DFT results

A-type La2O3, Si_La–Y_La center, charge 0, spin 1/2, about Cs symmetry, nucleus: La with 7 O at 2.37 to 2.83 Å, 5.2 Å from the atom with the most spin; HSE (remark: this charge is never the stable one; the isotropic part lacks core polarization); smallest-magnitude principal value of the ¹³⁹La hyperfine tensor -1.47 MHz; intermediate-magnitude principal value of the ¹³⁹La hyperfine tensor -10.5 MHz; largest-magnitude principal value of the ¹³⁹La hyperfine tensor -12.0 MHz